DFT (PBE) run on WCrB8 (C2/m), +2.4% biaxial strain in the (001) plane finished: electronic DOS in a window of about ±0.2 eV centered on the Fermi energy = 0.130 states/eV per atom, strain energy per atom = 17.14 meV/atom, avg. in-plane stress (+ = tension) = 13.80 GPa
DFT (PBEsol) run on Hf4CN3 (Cmmm), +1.5% uniaxial strain along [010], other dimensions held finished: electronic DOS in a window of about ±0.2 eV centered on the Fermi energy = 0.244 states/eV per atom, strain energy per atom = 4.657 meV/atom, uniaxial stress (tension positive) = 8.307 GPa
DFT (PBE) run on Mn2Fe2PdNi3 intermetallic (Pmmm, orthorhombic) finished: electronic DOS in a window of about ±0.2 eV centered on the Fermi energy = 1.072 states/eV per atom, spin polarisation in the vicinity of the Fermi level = -51.79 %, largest on-site spin moment = 3.377 μB
r2SCAN meta-GGA run on alpha-WC, -1% (0001) biaxial strain finished: electronic DOS in a window of about ±0.2 eV centered on the Fermi energy = 0.123 states/eV per atom, strain energy per atom = 6.111 meV/atom, avg. in-plane stress (+ = tension) = -9.546 GPa